Within rev-vdW-DF2, the reaction SiH3CH3* → CH3* + SiH3* on Ni-terminated δ-Ni2Si(100) (axes b < a < c) (remark: it probably has a faster way to split; an earlier saddle may be higher) is found to have a stretched C-Si bond length in the TS geometry (bond breaking) of 3.36 Å, a modulus of the imaginary harmonic frequency of the transition structure on a rigid slab of 29 cm⁻¹, a net adsorbate charge at the transition state from Bader analysis of -0.14 e and a change in forward activation energy on including zero-point energy of -0.06 eV.